CoGaRhTi (F-43m) by DFT-r2SCAN → electrons per atom (filled shells, Ti 3d) 2.8, band centre from the Fermi level (filled shells, Ti 3d) -2.60 eV, electrons per atom (filled shells, Co 3d) 7.8, band centre from the Fermi level (filled shells, Co 3d) -2.32 eV, electrons per atom (filled shells, Rh 4d) 8.3, band centre from the Fermi level (filled shells, Rh 4d) -3.36 eV
GeLa4Ni3 (Pmm2) by DFT-r2SCAN → electrons per atom (filled shells, Ge 4s) 1.3, band centre from the Fermi level (filled shells, Ge 4s) -8.43 eV, electrons per atom (filled shells, Ge 4p) 3.0, band centre from the Fermi level (filled shells, Ge 4p) -2.27 eV
BrCsI2Rb2 (I4/mmm) by r²SCAN+rVV10 → electrons per atom (filled shells, Cs 5p) 6.0, band centre from the valence band top (filled shells, Cs 5p) -6.79 eV, electrons per atom (filled shells, Rb 4p) 6.0, band centre from the valence band top (filled shells, Rb 4p) -9.36 eV, electrons per atom (filled shells, I 5p) 5.8, band centre from the valence band top (filled shells, I 5p) -0.41 eV
Bi2OsPtZr2 (I-42d) by DFT-r2SCAN → electrons per atom (filled shells, Bi 6s) 1.6, band centre from the valence band top (filled shells, Bi 6s) -11.54 eV, electrons per atom (filled shells, Bi 6p) 3.5, band centre from the valence band top (filled shells, Bi 6p) -3.38 eV
CoCrO6Ru (P42nm) by r²SCAN+U → electrons per atom (filled shells, O 2p) 4.8, band centre from the Fermi level (filled shells, O 2p) -4.13 eV
BiPd6Zn2 (C2/m) by DFT-r2SCAN → electrons per atom (filled shells, Pd 4d) 9.5, band centre from the Fermi level (filled shells, Pd 4d) -2.70 eV, electrons per atom (filled shells, Zn 3d) 10, band centre from the Fermi level (filled shells, Zn 3d) -7.17 eV, electrons per atom (filled shells, Bi 6s) 1.8, band centre from the Fermi level (filled shells, Bi 6s) -11.30 eV
Co5Ga4In (P4/mmm) by DFT-r2SCAN → electrons per atom (filled shells, Ga 4s) 1.1, band centre from the Fermi level (filled shells, Ga 4s) -7.78 eV, electrons per atom (filled shells, Ga 4p) 2.4, band centre from the Fermi level (filled shells, Ga 4p) -4.62 eV
As2Pd13 (P-1) by DFT-r2SCAN → electrons per atom (filled shells, Pd 4d) 9.3, band centre from the Fermi level (filled shells, Pd 4d) -2.57 eV, electrons per atom (filled shells, As 4s) 1.6, band centre from the Fermi level (filled shells, As 4s) -12.20 eV, electrons per atom (filled shells, As 4p) 3.2, band centre from the Fermi level (filled shells, As 4p) -5.22 eV
C15H12FN3O2 (P-1) by r²SCAN+rVV10 → electrons per atom (filled shells, N 2p) 3.8, band centre from the valence band top (filled shells, N 2p) -4.21 eV, electrons per atom (filled shells, F 2p) 5.3, band centre from the valence band top (filled shells, F 2p) -5.94 eV
La6NiOs2Br3 (C2/m) by r²SCAN+rVV10 → electrons per atom (filled shells, La 5d) 2.1, band centre from the Fermi level (filled shells, La 5d) -2.09 eV, electrons per atom (filled shells, La 4f) 0.2, band centre from the Fermi level (filled shells, La 4f) -1.75 eV, electrons per atom (filled shells, Ni 3d) 8.9, band centre from the Fermi level (filled shells, Ni 3d) -1.79 eV
ScIrIn5 (P4/mmm) by DFT-r2SCAN → electrons per atom (filled shells, Sc 3d) 2.0, band centre from the Fermi level (filled shells, Sc 3d) -1.91 eV, electrons per atom (filled shells, Ir 5d) 8.2, band centre from the Fermi level (filled shells, Ir 5d) -2.78 eV, electrons per atom (filled shells, In 5s) 1.1, band centre from the Fermi level (filled shells, In 5s) -6.12 eV
Na4Au2BiAs (Amm2) by DFT-r2SCAN → electrons per atom (filled shells, Au 5d) 9.8, band centre from the valence band top (filled shells, Au 5d) -4.09 eV, electrons per atom (filled shells, Bi 6s) 1.8, band centre from the valence band top (filled shells, Bi 6s) -10.59 eV, electrons per atom (filled shells, Bi 6p) 4.3, band centre from the valence band top (filled shells, Bi 6p) -1.69 eV
Ca6FeN5 (P63/mcm) by DFT-r2SCAN → electrons per atom (filled shells, Fe 3d) 6.3, band centre from the valence band top (filled shells, Fe 3d) -3.54 eV, electrons per atom (filled shells, N 2p) 4.7, band centre from the valence band top (filled shells, N 2p) -2.45 eV
C13H13Br3O3 (P-1) by r²SCAN+rVV10 → electrons per atom (filled shells, C 2p) 2.7, band centre from the valence band top (filled shells, C 2p) -4.82 eV, electrons per atom (filled shells, H 1s) 0.7, band centre from the valence band top (filled shells, H 1s) -5.16 eV, electrons per atom (filled shells, O 2p) 4.5, band centre from the valence band top (filled shells, O 2p) -3.82 eV
K2MnBr6 (P21/c) by r²SCAN+U+rVV10 → electrons per atom (filled shells, K 3p) 6.0, band centre from the valence band top (filled shells, K 3p) -12.15 eV, electrons per atom (filled shells, Mn 3d) 5.2, band centre from the valence band top (filled shells, Mn 3d) -3.97 eV, electrons per atom (filled shells, Br 4p) 5.5, band centre from the valence band top (filled shells, Br 4p) -1.60 eV
Y3CoGe7 (Amm2) by DFT-r2SCAN → electrons per atom (filled shells, Ge 4p) 2.7, band centre from the Fermi level (filled shells, Ge 4p) -3.19 eV
La8PtRh2Ru (P2/m) by DFT-r2SCAN → electrons per atom (filled shells, Rh 4d) 8.3, band centre from the Fermi level (filled shells, Rh 4d) -2.93 eV, electrons per atom (filled shells, Pt 5d) 8.8, band centre from the Fermi level (filled shells, Pt 5d) -4.04 eV
CaRh3Sn2 (P6mm) by DFT-r2SCAN → electrons per atom (filled shells, Rh 4d) 8.6, band centre from the Fermi level (filled shells, Rh 4d) -2.14 eV, electrons per atom (filled shells, Sn 5s) 1.4, band centre from the Fermi level (filled shells, Sn 5s) -7.97 eV, electrons per atom (filled shells, Sn 5p) 2.7, band centre from the Fermi level (filled shells, Sn 5p) -3.36 eV
Np2CmO6 (C2) by r²SCAN+U → electrons per atom (filled shells, Cm 5f) 7.1, band centre from the valence band top (filled shells, Cm 5f) -1.42 eV, electrons per atom (filled shells, O 2p) 4.7, band centre from the valence band top (filled shells, O 2p) -3.45 eV
LuRhSn (P-62m) by DFT-r2SCAN → electrons per atom (filled shells, Lu 5d) 2.1, band centre from the Fermi level (filled shells, Lu 5d) -2.61 eV, electrons per atom (filled shells, Lu 4f) 14, band centre from the Fermi level (filled shells, Lu 4f) -4.73 eV, electrons per atom (filled shells, Rh 4d) 8.4, band centre from the Fermi level (filled shells, Rh 4d) -2.34 eV
Ni2SnTi2 (P4/mbm) by DFT-r2SCAN → electrons per atom (filled shells, Sn 5p) 3.1, band centre from the Fermi level (filled shells, Sn 5p) -3.88 eV
Pd3Pt2Sb (Cmmm) by DFT-r2SCAN → electrons per atom (filled shells, Pd 4d) 9.3, band centre from the Fermi level (filled shells, Pd 4d) -2.81 eV, electrons per atom (filled shells, Pt 5d) 9.1, band centre from the Fermi level (filled shells, Pt 5d) -3.07 eV, electrons per atom (filled shells, Sb 5s) 1.6, band centre from the Fermi level (filled shells, Sb 5s) -10.28 eV
B6Ta2Ti3 (Cmmm) by DFT-r2SCAN → electrons per atom (filled shells, Ti 3d) 2.8, band centre from the Fermi level (filled shells, Ti 3d) -2.24 eV, electrons per atom (filled shells, Ta 5d) 3.9, band centre from the Fermi level (filled shells, Ta 5d) -2.89 eV, electrons per atom (filled shells, B 2p) 2.6, band centre from the Fermi level (filled shells, B 2p) -4.31 eV
InPd8Sb2 (Cm) by DFT-r2SCAN → electrons per atom (filled shells, Pd 4d) 9.4, band centre from the Fermi level (filled shells, Pd 4d) -2.85 eV, electrons per atom (filled shells, In 5s) 1.2, band centre from the Fermi level (filled shells, In 5s) -6.11 eV, electrons per atom (filled shells, In 5p) 2.0, band centre from the Fermi level (filled shells, In 5p) -3.31 eV
C28H12F2I2N4S12 (P-1) by r²SCAN+rVV10 → electrons per atom (filled shells, S 3p) 3.7, band centre from the Fermi level (filled shells, S 3p) -4.98 eV, electrons per atom (filled shells, I 5p) 4.7, band centre from the Fermi level (filled shells, I 5p) -3.30 eV, electrons per atom (filled shells, F 2p) 5.0, band centre from the Fermi level (filled shells, F 2p) -7.16 eV
C2N3Zr8 (C2/m) by DFT-r2SCAN → electrons per atom (filled shells, Zr 4d) 2.8, band centre from the Fermi level (filled shells, Zr 4d) -2.41 eV, electrons per atom (filled shells, C 2p) 3.3, band centre from the Fermi level (filled shells, C 2p) -3.04 eV, electrons per atom (filled shells, N 2p) 4.1, band centre from the Fermi level (filled shells, N 2p) -4.81 eV
AuPt3Sc2Si4 (P-4m2) by DFT-r2SCAN → electrons per atom (filled shells, Sc 3d) 1.9, band centre from the Fermi level (filled shells, Sc 3d) -2.10 eV, electrons per atom (filled shells, Pt 5d) 9.0, band centre from the Fermi level (filled shells, Pt 5d) -4.80 eV, electrons per atom (filled shells, Au 5d) 9.5, band centre from the Fermi level (filled shells, Au 5d) -6.00 eV
C10H4CuN5O2 (P-1) by r²SCAN+rVV10 → electrons per atom (filled shells, Cu 3d) 9.6, band centre from the valence band top (filled shells, Cu 3d) -1.07 eV, electrons per atom (filled shells, C 2p) 2.3, band centre from the valence band top (filled shells, C 2p) -6.25 eV, electrons per atom (filled shells, O 2p) 4.6, band centre from the valence band top (filled shells, O 2p) -4.64 eV
BaIn5Pt (P4/mmm) by DFT-r2SCAN → electrons per atom (filled shells, Ba 5p) 5.9, band centre from the Fermi level (filled shells, Ba 5p) -13.35 eV, electrons per atom (filled shells, Pt 5d) 9.0, band centre from the Fermi level (filled shells, Pt 5d) -3.48 eV, electrons per atom (filled shells, In 5s) 1.3, band centre from the Fermi level (filled shells, In 5s) -5.16 eV
Ta14NbW (Cmmm) by DFT-r2SCAN → electrons per atom (filled shells, Ta 5d) 4.0, band centre from the Fermi level (filled shells, Ta 5d) -1.75 eV, electrons per atom (filled shells, Nb 4d) 4.4, band centre from the Fermi level (filled shells, Nb 4d) -1.74 eV, electrons per atom (filled shells, W 5d) 5.0, band centre from the Fermi level (filled shells, W 5d) -1.92 eV
La6NZn2 (P21/c) by DFT-r2SCAN → electrons per atom (filled shells, La 5d) 2.2, band centre from the Fermi level (filled shells, La 5d) -1.31 eV, electrons per atom (filled shells, La 4f) 0.1, band centre from the Fermi level (filled shells, La 4f) -1.33 eV, electrons per atom (filled shells, Zn 3d) 9.9, band centre from the Fermi level (filled shells, Zn 3d) -7.18 eV
Cl8In2Sr (P2/c) by r²SCAN+rVV10 → electrons per atom (filled shells, In 5s) 0.8, band centre from the valence band top (filled shells, In 5s) -5.96 eV, electrons per atom (filled shells, In 5p) 1.3, electrons per atom (filled shells, Cl 3p) 5.5, band centre from the valence band top (filled shells, Cl 3p) -1.18 eV